DFT results

Within r2SCAN on HSE06 geometries, B on Si's site next to interstitial Cu in α-quartz SiO2 (P3221) (charge -1, spin 1/2, about C2 symmetry, nucleus: O with 2 Si at 1.61 to 1.62 Å, 3.39 Å from the atom with the most spin, mean of 2 alike) (remark: this charge is never the stable one) is found to have a C$_{Q}$(¹⁷O) of -5.23 MHz and an integrated spin magnetization in the atom's Voronoi volume of 0.011 electrons.

The N–N complex (N$_{\mathrm{O}}$–N$_{\mathrm{O}}$) in baddeleyite-type hafnium oxide (charge +2, spin 1, on the O site with 3 Hf at a mean 2.08 Å and the O site with 3 Hf at a mean 2.08 Å, about C1 symmetry, nucleus: O with 4 Hf at 2.15 to 2.25 Å, 2.84 Å from the atom with the most spin) was studied in r2SCAN on HSE06 geometries (remark: the sign means little, as η is near 1), where its C$_{Q}$(¹⁷O) equals -0.72 MHz.